Formula, Symmetry, System, Method, Remark, Result
CdCl6IrRb, "P312, No. 149", "(11-20)-oriented surface, d_slab = 9.8 Å", LDA, -, calculated minimum direct energy gap 0.760 eV
MgScHf, -, "(100) film, about 8 Å thick, with Ag for the outermost Mg", HSE06, -, calculated energy gap 0.00 eV
Sc5Ir4Ga, P4/mmm, "neutral Ga-on-Ir antisite (site 1 of 2), 40-atom cell", PBEsol, -, mean outward displacement of first-shell atoms from the defect site 0.026 angstrom; maximum host-atom displacement 0.029 angstrom
Ca2CdI6, "P-31m, No. 162", "atomically thin sheet, number of layers: 2", HSE06+D3, -, electron affinity (EA) 3.50 eV
CoCuNiO4, "Imma, No. 74", "point defect V_Co^{×}, cell size N_atoms = 28", r2SCAN+rVV10, -, largest atomic spin magnetic moment 0.501 Bohr magnetons
Ga2GeSr2, "C2/m, No. 12", "point defect Sr_i^{×}, cell size N_atoms = 30", LDA, -, average DOS within approximately ±0.4 eV of the Fermi level 0.388 states/eV per atom
InMgS4Sc, "Imma, No. 74", "point defect As_S (next to 1 In, 2 Mg and 1 Sc), 1 of 16 replaced", r²SCAN, -, energy of substitution 2.90 eV
Co2NiRu, "P-6m2, No. 187", "point defect Fe_Ru, 1 of 9 replaced", r²SCAN, doubtful, net spin magnetisation per cell 43.36 Bohr magnetons